First-principles data

Ti2GaGe3 (Amm2)
functional: r²SCAN
product of λ and the phonons' mean square energy: 131 meV²
logarithmic mean energy of the phonons that couple in r2SCAN, with any correction for spin-orbit coupling: 20.8 meV

Ti2AlGe3 (Amm2)
functional: r²SCAN
product of λ and the phonons' mean square energy: 142 meV²
logarithmic mean energy of the phonons that couple in r2SCAN, with any correction for spin-orbit coupling: 22.5 meV

La<sub>6</sub>Pd<sub>13</sub>Zn<sub>4</sub> (Im-3m, No. 229)
functional: r²SCAN
product of λ and the phonons' mean square energy: 35.6 meV²
logarithmic mean energy of the phonons that couple in r2SCAN, with any correction for spin-orbit coupling: 10.1 meV

Ni<sub>2</sub>In<sub>3</sub> (P-3m1, No. 164)
functional: r²SCAN
product of λ and the phonons' mean square energy: 44.4 meV²
logarithmic mean energy of the phonons that couple in r2SCAN, with any correction for spin-orbit coupling: 14.6 meV